hexagonal Ti$_2$Si [No. 194] / DFT (r2SCAN) (remark: the magnetic order is undecided) / magnetization M: 0.00 Bohr magnetons per atom
Li2VO2 [P-3m1] / r2SCAN+U / magnetization M: 0.00 Bohr magnetons per atom
triclinic BeIn$_2$Al$_6$SiN$_{10}$ [No. 1] / hybrid DFT (HSE06) / magnetization M: 0.00 Bohr magnetons per atom
cubic ordered Cs$_{0.5}$Rb$_{0.5}$PaTe$_3$ [No. 225] / DFT (r2SCAN) / magnetization M: 0.00 Bohr magnetons per atom
monoclinic ordered Cs$_{0.5}$Rb$_{0.5}$Cu$_2$F$_6$ [No. 5] / r2SCAN+U+rVV10 / magnetization M: 0.00 Bohr magnetons per atom
tetragonal Cu$_{18}$Zn$_2$O$_{15}$ [No. 88] / r2SCAN+rVV10 / magnetization M: 0.00 Bohr magnetons per atom
tetragonal Cu$_2$NiIn [No. 99] / DFT (r2SCAN) / magnetization M: 0.00 Bohr magnetons per atom
triclinic Cu$_3$(AsO$_4$)$_2$ (copper arsenate) [No. 2] / r2SCAN+rVV10 / magnetization M: 0.00 Bohr magnetons per atom
monoclinic BiTa$_2$S$_7$ [No. 12] / r2SCAN+rVV10 / magnetization M: 0.00 Bohr magnetons per atom
triclinic RhC$_2$O$_5$ [No. 1] / r2SCAN+rVV10 (remark: the magnetic order is undecided) / magnetization M: 0.04 Bohr magnetons per atom
monoclinic ReMnGe$_2$ [No. 12] / DFT (r2SCAN) / magnetization M: 0.00 Bohr magnetons per atom
tetragonal MnFe$_2$Pd [No. 99] / DFT (r2SCAN) (remark: the magnetic order is undecided) / magnetization M: 0.00 Bohr magnetons per atom
ScTi2N [Cmmm] / DFT (r2SCAN) / magnetization M: 0.00 Bohr magnetons per atom
Hf3P2S3 [P21/m] / r2SCAN+rVV10 / magnetization M: 0.00 Bohr magnetons per atom
orthorhombic YAl$_4$N$_5$ [No. 65] / DFT (r2SCAN) / magnetization M: 0.00 Bohr magnetons per atom
orthorhombic Mn$_2$O$_3$ (manganese sesquioxide) [No. 60] / r2SCAN+U / magnetization M: 0.00 Bohr magnetons per atom